Calculated properties

| formula | space group | system | theory | remark | result |
|---|---|---|---|---|---|
| monoclinic ordered Sn0.25Ge0.75O2 | C2/m | vanadium on the Ge site (site 2 of 2), 1 in 9 | DFT-LDA | doubtful: it includes the strain energy of another functional's geometry | substitution energy -1.90 eV |
| (100) monoclinic Ta2Nb4CN5 surface | C2/m | 5.6 Å film | DFT (PBEsol) | - | density of states within about 0.2 eV of the Fermi level 0.462 states/eV per atom |
| Ta2MoSi2C5 | P3m1 | Al substituting for Si (site 1 of 2), 1 in 8 | rev-vdW-DF2 | - | density of states within about 0.4 eV of the Fermi level 0.401 states/eV per atom |
| VCl3 | P-31m | sheet, 2 layers | rVV10 | - | net moment 0.50 μB/atom |
| α-cristobalite GeO2 | P41212 | P substituting for O, 1 in 16 | HSE06 hybrid DFT | - | substitution energy 4.36 eV |
| monoclinic Sr2InAs2 | Cc | neutral As-on-In antisite defect (As(In)), 30-atom cell, from the pure elements | r2SCAN meta-GGA | - | defect formation energy 0.30 eV |
| LaN2 | C2/c | (010) surface, 8.2 Å film | optPBE-vdW | doubtful: it includes the strain energy of another functional's geometry | surface energy 1.19 J/m2 |
| orthorhombic Rh2AgZn3 | Cmmm | neutral Zn vacancy (V(Zn)) (14-fold site), 24-atom cell | r2SCAN meta-GGA | - | mean outward shift of the defect site's first shell of neighbours -0.020 Å; largest shift of a host atom 0.095 Å |
| triclinic LaRhAl11 | P-1 | neutral Al vacancy (V(Al)) (next to 12 Al, 1 La and 1 Rh), 26-atom cell | r2SCAN meta-GGA | - | density of states within about 0.4 eV of the Fermi level 0.385 states/eV per atom |
| Nb2CoNi3 | P63/mmc | (10-10) surface, 12.3 Å film | HISS | - | calculated band gap 0.00 eV |
| trigonal BaMnPtO6 | P312 | neutral native O interstitial (O(i)), 27-atom cell | r2SCAN+rVV10 | - | net spin moment of the cell 5 μB; largest spin moment on one atom 2.372 μB |
| 3R-CuInO2 | - | Na on the Cu site (Na(Cu)), 1 in 13 | PET-OMat-S (machine-learned potential) | - | substitution energy -1.40 eV |
| trigonal Sr2CaO3 | P-3m1 | Ba on the Sr site (Ba(Sr)), 1 in 8 | PET-OMat-S (machine-learned potential) | - | substitution energy 0.94 eV |
| trigonal HfZrBiSb | P-3m1 | Sn on the Sb site (Sn(Sb)) (next to 6 Zr), 1 in 8 | BEEF-vdW | - | density of states within about 0.4 eV of the Fermi level 0.447 states/eV per atom |
| Cs3RbCa2H8 | Amm2 | - | MACE-MPA-0+D3(BJ) (machine-learned potential) | - | volume 21.8 Å³/atom |
| LiMnPO5 | P-1 | Ge substituting for P, 1 in 4 | r2SCAN+rVV10 | - | net spin moment of the cell 1 μB; largest spin moment on one atom 2.442 μB |
| monoclinic Sc6PAs5 | C2/m | - | DFT-LDA | - | density of states within about 0.4 eV of the Fermi level 0.153 states/eV per atom |
| La3Pt4Zn4 | C2/m | neutral La interstitial, 33-atom cell | BEEF-vdW | - | density of states within about 0.4 eV of the Fermi level 0.565 states/eV per atom |
| Ba2Mg6Ge3 | P31m | neutral Mg vacancy (10-fold site), 33-atom cell | r2SCAN meta-GGA | - | mean outward shift of the defect site's first shell of neighbours -0.017 Å; largest shift of a host atom 0.215 Å |
| monoclinic ZrTi2SnS8 | P2/m | neutral S vacancy (V(S)) (site 3 of 4), 24-atom cell, from the pure elements | rVV10 | - | defect formation energy 1.53 eV |
| orthorhombic ordered AlP0.6Sb0.4 | Imm2 | - | PET-OMAD-S (machine-learned potential) | - | elastic Debye temperature 379.5 K |
| tetragonal BeSiSb2 | I-42d | Al on the Si site (Al(Si)), 1 in 8 | HSE06 hybrid DFT | doubtful: it includes the strain energy of another functional's geometry | substitution energy -0.05 eV |
| (311) L12 MnPt3 surface | Pm-3m | 5.8 Å film | DFT (PBEsol) | - | calculated band gap 0.00 eV |
| Zn4Hf3SnO12 | P-1 | - | MACE-MPA-0 (machine-learned potential) | - | shear modulus (Hill average) 83.00 GPa; Young's modulus (Hill average) 214.7 GPa; highest zone-centre vibration of the computed cell 733.0 cm⁻¹; Poisson's ratio (Hill average) 0.294; longitudinal speed of sound in a polycrystal 5.966 km/s; transverse speed of sound in a polycrystal 3.225 km/s |
| VRh2 | - | slab model of the (100) surface, about 10 Å thick, with Cu for the outermost Rh | HSE06 hybrid DFT | - | work function 4.55 eV |
| monoclinic ordered Al0.2In0.2Ga0.6P | Cm | - | r2SCAN+D3(BJ) | doubtful: it includes the strain energy of another functional's geometry | energy of formation -0.51 eV/atom |
| monoclinic Ti3Bi | C2 | neutral Bi vacancy (V(Bi)), 32-atom cell, Ti-rich | r2SCAN meta-GGA | - | defect formation energy 1.95 eV |
| Mg2Ir3Zn6 | C2/m | - | MS1 | - | calculated band gap 0.00 eV |
| (100) orthorhombic BaInSb surface | Pnma | 8.2 Å film | HSE06 hybrid DFT | - | work function 3.33 eV |
| TaPtSe3Te | Cm | sheet, 3 layers | MS0 | - | density of states within about 0.2 eV of the Fermi level 0.528 states/eV per atom |
| trigonal Li14MnCuO9 | P3 | neutral Li vacancy (V(Li)) (site 3 of 6), 25-atom cell, from the pure elements | r2SCAN meta-GGA | doubtful: it includes the strain energy of another functional's geometry | defect formation energy 2.08 eV |
| orthorhombic Ti5Ge2Si | Fmmm | neutral Ge-on-Ti antisite defect (Ge(Ti)) (14-fold site), 32-atom cell, from the pure elements | DFT (PBEsol) | - | defect formation energy 1.93 eV |